Computed values

[optB88-vdW] BaPdAg2Ga4 (R-3m), copper substitutional on palladium (Cu_{Pd}), 1 in 4 (remark: doubtful: it includes the strain energy of another functional's geometry): substitution energy = 1.2 eV